{"compound": "AgCo2Cu", "space_group": "No. 99", "method": "EAM (force field)", "remark": "without LO-TO splitting", "highest zone-center phonon frequency [cm⁻¹]": 271}
{"compound": "AsB4BiSb2", "space_group": "No. 38", "system": "-0.8% (001) biaxial strain", "method": "HLE17", "median energy of the optical transitions [eV]": 4.728}
{"compound": "AuCdSr2Zn4", "space_group": "No. 6", "method": "PET-MAD-S 1.6 (machine-learned potential)", "lowest optical phonon at the zone centre (negative if imaginary) [cm⁻¹]": 39.71}
{"compound": "Pt2Ti", "space_group": "No. 141", "method": "r2SCAN", "remark": "doubtful: it includes the strain energy of another functional's geometry", "formation energy [eV per atom]": -0.92}
{"compound": "Cl4FK2V", "space_group": "No. 123", "method": "PBEsol+DMFT", "largest lasting moment of a d shell in the paramagnet [μB]": 2.010, "largest instantaneous moment of a d shell [μB]": 2.195}
{"compound": "AsK3P2", "space_group": "No. 15", "system": "uniaxial [100] strain of +0.8%", "method": "LDA", "energy relative to the unstrained cell [meV/atom]": -0.090, "uniaxial stress, positive in tension [GPa]": -0.022}
{"compound": "HfSc2Pt2Ag3", "space_group": "Amm2", "system": "at 20 GPa", "method": "HSE06", "volume [Å³ per atom]": 16.7}
{"compound": "Al3BNP3", "space_group": "Cm", "system": "-2% biaxial strain in the (010) plane", "method": "HSE06", "calculated smallest direct gap [eV]": 1.255, "median energy of the optical transitions [eV]": 5.885}
{"compound": "Co6Ta7 μ phase", "method": "r2SCAN", "lattice constant a [Å]": 4.936, "lattice constant c [Å]": 26.04, "density [g/cm³]": 14.69, "mean distance to the nearest neighbour [Å]": 2.540}
{"compound": "InRbS2", "space_group": "No. 166", "method": "HSE06", "calculated smallest direct gap [eV]": 3.150}
{"compound": "Mo2SSe3", "space_group": "Cm", "method": "rev-vdW-DF2", "energy relative to the P21/m order [meV/atom]": 3.219}
{"compound": "AlCuF4", "space_group": "No. 215", "method": "r2SCAN", "volume [Å³ per atom]": 13.5}